Calculations on an interstitial Co atom in cubic TiN in Fm-3m with optB86b-vdW on r²SCAN geometries (remark: not checked against measurements) yield a dissolution energy of Co, referenced to bulk Co of 5.87 eV. Calculations on substitutional W in hexagonal Ru in P63/mmc with optB86b-vdW on r²SCAN geometries (remark: not checked against measurements) yield a dissolution energy of W, referenced to bulk W of -0.28 eV.